{"formula": "MoNCl3", "sg": "P-1", "xc": "r2SCAN+rVV10", "bandgap pressure coefficient αP [meV/GPa]": -67.4, "calculated band gap volume deformation potential [eV]": 0.92, "calculated volume deformation potential of the minimum direct band gap [eV]": 0.99, "bulk modulus (K) [GPa]": 13.7}
{"formula": "C₁₆H₁₄O₆Zn", "sg": "P2₁, monoclinic", "xc": "r2SCAN+rVV10", "bandgap pressure coefficient αP [meV/GPa]": -56.9, "calculated band gap volume deformation potential [eV]": 1.03, "calculated volume deformation potential of the minimum direct band gap [eV]": 0.89, "bulk modulus (K) [GPa]": 18.1}
{"formula": "InAl4Te7", "sg": "Pmn21", "xc": "r2SCAN+rVV10", "bandgap pressure coefficient αP [meV/GPa]": -64.7, "calculated band gap volume deformation potential [eV]": 1.26, "calculated volume deformation potential of the minimum direct band gap [eV]": 0.13, "relative change in magnetic moment per unit volumetric strain, (dM/M)/(dV/V)": 0.47, "bulk modulus (K) [GPa]": 19.5}
{"formula": "ZnSnAsP", "sg": "I2₁2₁2₁, orthorhombic", "xc": "r²SCAN", "bandgap pressure coefficient αP [meV/GPa]": 74.5, "calculated band gap volume deformation potential [eV]": -5.05, "calculated volume deformation potential of the minimum direct band gap [eV]": -5.05, "bulk modulus (K) [GPa]": 67.8}
{"formula": "Bi6ZnO7(PO4)2", "sg": "C2", "xc": "r²SCAN", "bandgap pressure coefficient αP [meV/GPa]": 63.6, "calculated band gap volume deformation potential [eV]": -3.69, "calculated volume deformation potential of the minimum direct band gap [eV]": -3.81, "bulk modulus (K) [GPa]": 58.0}
{"formula": "C₂H₆KN₄O₄P", "sg": "Fdd2, orthorhombic", "xc": "r2SCAN+rVV10", "bandgap pressure coefficient αP [meV/GPa]": -24.8, "calculated band gap volume deformation potential [eV]": 0.79, "calculated volume deformation potential of the minimum direct band gap [eV]": 0.46, "bulk modulus (K) [GPa]": 31.8}
{"formula": "C₄H₁₄Li₂O₁₂P₄", "sg": "C2/c, monoclinic", "xc": "r2SCAN+rVV10", "bandgap pressure coefficient αP [meV/GPa]": 57.4, "calculated band gap volume deformation potential [eV]": -1.17, "calculated volume deformation potential of the minimum direct band gap [eV]": -1.56, "bulk modulus (K) [GPa]": 20.4}
{"formula": "C₁₀H₁₂N₂NiO₆S₂", "sg": "P1̄, triclinic", "xc": "r2SCAN+rVV10", "bandgap pressure coefficient αP [meV/GPa]": -65.0, "calculated band gap volume deformation potential [eV]": 1.46, "calculated volume deformation potential of the minimum direct band gap [eV]": 0.86, "relative change in magnetic moment per unit volumetric strain, (dM/M)/(dV/V)": -0.05, "bulk modulus (K) [GPa]": 22.4}